Simulation summary

Task: estimate the PBEsol ΔSCF on r²SCAN+rVV10 geometries result for a surface O atom (bonded to 2 Hf, and to C of the adsorbate; 0.7 Å below the adsorbate-free surface's top heavy atom) beside intact adsorbed Mo(CO)6 on hydroxylated monoclinic HfO2(-111), with 2.3 terminal OH and 2.3 bridging OH per nm² (coverage 0.76 per nm²) (remark: its lab check passed, but had no case like this; a bond of the surface opens).
Answer: O 1s XPS binding energy referred to the vacuum level of the surface before adsorption and calibrated to a single measured peak 536.77 eV and oxygen 1s core-electron binding energy shift (ΔCEBE) from the same level in the substrate 1.42 eV

Task: estimate the r²SCAN ΔSCF on r²SCAN+rVV10 geometries result for an O atom (in C5O5W; bonded to C, and to Ru of the surface; O-C 1.21 Å, O-surface Ru 2.28 Å) of reacted W(CO)6 (split into C5O5W (on Ru) and CO (on Ru)) on clean Ru(0001) (coverage = 0.99/nm2) (remark: its lab check passed, but had no case like this; other products may be lower).
Answer: O 1s binding energy (referenced to the Fermi level, calibrated to one measured line) 531.31 eV

Q: What does RPBE ΔSCF on r²SCAN+rVV10 geometries give for a surface O atom (bonded to 3 Ti, and to Zr of the adsorbate; 0.1 Å above the adsorbate-free surface's top heavy atom) beside intact adsorbed ZrCl4 on TiN(111), with a full layer of O in the places of the next N, and H on one O in three (coverage 1.08 per nm²) (remark: its lab check passed, but had no case like this; an idealized termination)?
A: The O 1s binding energy (referenced to the Fermi level, calibrated to one measured line) is 531.18 eV.

Q: What does PBEsol ΔSCF on r²SCAN+rVV10 geometries give for a surface O atom (bonded to H and 2 Al, and to Hf of the adsorbate; donating an H bond to O; 1.4 Å below the adsorbate-free surface's top heavy atom) beside intact adsorbed HfF4 on am-Al2O3 with a surface OH concentration of 7.2 per nm² (coverage = 0.90/nm2) (remark: its lab check passed, but had no case like this; one small patch, and a learned potential made the glass; the surface is metastable, as it has a lower form; a bond of the surface opens)?
A: The O 1s XPS binding energy referred to the vacuum level of the surface before adsorption and calibrated to a single measured peak is 537.28 eV and the oxygen 1s core-electron binding energy shift (ΔCEBE) from the same level in the substrate is 1.24 eV.

Task: estimate the r²SCAN ΔSCF on r²SCAN+rVV10 geometries result for an O atom (in C5H13O2Si; bonded to C and Si; one of 2 alike) of the adsorbed product of the step Si-H* + Si(nPr)(OMe)3 → Si-Si(nPr)(OMe)2* + MeOH on (2×1)-reconstructed Si(100) surface with each dimer atom capped by one H (coverage = 0.85/nm2) (remark: its lab check passed, but had no case like this; the product may have lower forms).
Answer: O 1s XPS binding energy referred to the vacuum level of the surface before adsorption and calibrated to a single measured peak 536.71 eV

Q: What does PBEsol ΔSCF on r²SCAN+rVV10 geometries give for an O atom (in a molecule with no bond to the surface; bonded to C and Si; accepting an H bond from O) of intact adsorbed (3-aminopropyl)triethoxysilane on hydroxylated α-cristobalite SiO2(101) (single silanols, 4.9 OH/nm²) (coverage = 0.61/nm2) (remark: its lab check passed, but had no case like this)?
A: The O 1s XPS binding energy referred to the vacuum level of the surface before adsorption and calibrated to a single measured peak is 537.88 eV and the oxygen 1s core-electron binding energy shift (ΔCEBE) from the same level in the substrate is -0.06 eV.

Q: What does HSE06 ΔSCF on r²SCAN+rVV10 geometries give for a surface O atom (bonded to Zr, and to Mo of the adsorbate; 0.8 Å above the adsorbate-free surface's top heavy atom) beside the adsorbed product of the step O-H* + MoO2Cl2 → O-MoO2Cl* + HCl on hydroxylated monoclinic ZrO2(-111) surface (4.5 bridging OH/nm²) (coverage = 0.75/nm2) (remark: its lab check passed, but had no case like this; the product may have lower forms)?
A: The O 1s XPS binding energy referred to the vacuum level of the surface before adsorption and calibrated to a single measured peak is 535.53 eV and the oxygen 1s core-electron binding energy shift (ΔCEBE) from the same level in the substrate is 0.90 eV.

Q: What does r²SCAN ΔSCF on r²SCAN+rVV10 geometries give for a surface O atom (bonded to 2 Ga and Zn; 3.1 Å below the surface's top heavy atom) of bare a-InGaZnO4 surface (remark: its lab check passed, but had no case like this; one small patch, and a learned potential made the glass)?
A: The O 1s ionization potential (IP, relative to vacuum, aligned to one experimental line) is 536.43 eV, the oxygen 1s core-electron binding energy shift (ΔCEBE) from the same level in the substrate is 0.40 eV, the ΔBE_initial(O 1s) vs. substrate peak is 0.19 eV and the final-state component of the O 1s CLS (referenced to the substrate line) is 0.21 eV.

Task: estimate the HSE06 ΔSCF on r²SCAN+rVV10 geometries result for an O atom (bonded to Mo) of intact adsorbed MoO2Cl2 on p(2×2) asymmetric-dimer reconstruction of clean Ge(100) (coverage = 0.78/nm2) (remark: its lab check passed, but had no case like this; less sure, as electrons probably drifted into a level that the hole pulls down).
Answer: O 1s XPS binding energy referred to the vacuum level of the surface before adsorption and calibrated to a single measured peak 535.70 eV

Q: What does RPBE ΔSCF on r²SCAN+rVV10 geometries give for a surface O atom (bonded to Ir, and to C of the adsorbate; 0.9 Å above the adsorbate-free surface's top heavy atom) beside reacted HCHO (split into CHO (on Ir and O) and H (on Ir)) on Ir(111) surface with a 1/4 ML (2×2) oxygen overlayer in fcc hollow sites (coverage = 0.98/nm2) (remark: other products may be lower)?
A: The O 1s binding energy (referenced to the Fermi level, calibrated to one measured line) is 531.38 eV.

Q: What does RPBE ΔSCF on r²SCAN+rVV10 geometries give for an O atom (in C5O5W; bonded to C, and to Rh of the surface) of the adsorbed product of the step W(CO)5* → W(CO)4* + CO* (earlier: W(CO)6 dissociates at its bond to CO) on clean Rh(111) (coverage = 1.01/nm2) (remark: its lab check passed, but had no case like this; the product may have lower forms)?
A: The O 1s binding energy (referenced to the Fermi level, calibrated to one measured line) is 531.06 eV.

Q: What does HSE06 ΔSCF on r²SCAN+rVV10 geometries give for a surface O atom (bonded to H and 2 Zn; accepting an H bond from O; 0.3 Å above the adsorbate-free surface's top heavy atom) beside reacted acetylacetone (enol) (split into C5H7O2 (on Zn) and H (on O)) on hydroxylated wz-ZnO(0001) (5.6 μ-OH nm⁻²) (coverage = 0.92/nm2) (remark: the slab has an unscreened polarization field; the slab's own field lowers the top's lines by roughly 0.2 eV against the substrate's; other products may be lower)?
A: The O 1s XPS binding energy referred to the vacuum level of the surface before adsorption and calibrated to a single measured peak is 534.63 eV and the oxygen 1s core-electron binding energy shift (ΔCEBE) from the same level in the substrate is 1.52 eV.

Q: What does RPBE ΔSCF on r²SCAN+rVV10 geometries give for an O atom (bonded to Ru, and to Ti of the surface; one of 2 alike) of intact adsorbed RuO4 on clean C54-TiSi2(001) (coverage = 0.64/nm2) (remark: its lab check passed, but had no case like this; the thin slab distorts; the surface is metastable, as it has a lower form; partly dissociated, with a bond stretched by over 18%; at best metastable, as a reacted form is lower; a bond of the surface opens)?
A: The O 1s binding energy (referenced to the Fermi level, calibrated to one measured line) is 529.30 eV.

Task: estimate the HSE06 ΔSCF on r²SCAN+rVV10 geometries result for an O atom (bonded to 2 Si of the surface) of reacted O3 (split into O (on Si) and O2 (on N and Si)) on pristine β-Si3N4(0001) (coverage = 0.67/nm2) (remark: its lab check passed, but had no case like this; the surface is metastable, as it has a lower form; other products may be lower).
Answer: O 1s XPS binding energy referred to the vacuum level of the surface before adsorption and calibrated to a single measured peak 537.25 eV

Q: What does r²SCAN ΔSCF on r²SCAN+rVV10 geometries give for an O atom (bonded to 2 Ta of the surface; one of 2 alike) of reacted O3 (split into 3 × O (on Ta)) on clean, distorted cubic TaN(100) surface (coverage = 0.65/nm2) (remark: its lab check passed, but had no case like this; the thin slab distorts; the surface is metastable, as it has a lower form; the slab is probably too thin, so it may be 0.4 eV off; other products may be lower)?
A: The O 1s binding energy (referenced to the Fermi level, calibrated to one measured line) is 530.13 eV.

Task: estimate the r²SCAN ΔSCF result for an added O atom (bonded to 6 Ti at 2.16 to 2.27 Å; 4.3 Å into the electrode from the electrode's outer plane) at O on N's site (4.3 Å into the electrode from the electrode's outer plane) in a stack of TiN(001)/m-ZrO2(010)/TiN(001) (+5.5 O/nm²) (remark: atoms' shifts narrowly missed their lab check; one small model of the interface).
Answer: O 1s binding energy relative to the Fermi level, calibrated to one measured line 531.32 eV

Task: estimate the r²SCAN ΔSCF on r²SCAN+rVV10 geometries result for hydroxylated rutile SnO2(110), with 4.7 terminal OH and 4.7 bridging OH per nm² (remark: its lab check passed, but had no case like this).
Answer: O 1s core ionization energy at an interior site around 7 Å deep (from the vacuum level, calibrated to one experimental peak) 536.00 eV

Task: estimate the RPBE ΔSCF on r²SCAN+rVV10 geometries result for an O atom (in C5MoO5; bonded to C, and to Mo of the surface; O-C 1.18 Å, O-surface Mo 2.46 Å) of reacted Mo(CO)6 (split into C5MoO5 (on Mo and O) and CO (on Mo)) on O-covered Mo(110) (0.50 ML, threefold sites, 2×1) (coverage = 0.89/nm2) (remark: its lab check passed, but had no case like this; other products may be lower).
Answer: O 1s binding energy (referenced to the Fermi level, calibrated to one measured line) 531.87 eV

Task: estimate the LAK ΔSCF on r²SCAN geometries result for an O atom (bonded to 1 Al at 1.82 Å, 1 W at 2.13 Å and 1 Zr at 2.18 Å; bonded to the added Al; 2.0 Å into the orthorhombic Hf0.5Zr0.5O2 from the electrode's outer plane that the polarization points towards) at Al on Zr's site (3.1 Å into the orthorhombic Hf0.5Zr0.5O2 from the electrode's outer plane that the polarization points towards) in a stack of W(001)/o-Hf0.5Zr0.5O2/W(001) capacitor with an excess of 6.0 O/nm² (remark: atoms' shifts narrowly missed their lab check; one small model of the interface; the stack has a lower, rebuilt form; the oxide's binding energies are probably too high).
Answer: O 1s binding energy relative to the Fermi level, calibrated to one measured line 530.02 eV

Task: estimate the PBEsol ΔSCF on r²SCAN+rVV10 geometries result for a surface O atom (bonded to H and Ga, and to Hf of the adsorbate; 0.3 Å below the adsorbate-free surface's top heavy atom; one of 2 alike) beside the adsorbed product of the step O-H* + Hf(NEtMe)4 → O-Hf(NEtMe)3* + HNEtMe on hydroxylated β-Ga2O3(010), with 5.8 terminal OH and 5.8 bridging OH per nm² (coverage 0.73 per nm²) (remark: its lab check passed, but had no case like this; the product may have lower forms).
Answer: O 1s XPS binding energy referred to the vacuum level of the surface before adsorption and calibrated to a single measured peak 536.65 eV and oxygen 1s core-electron binding energy shift (ΔCEBE) from the same level in the substrate 0.88 eV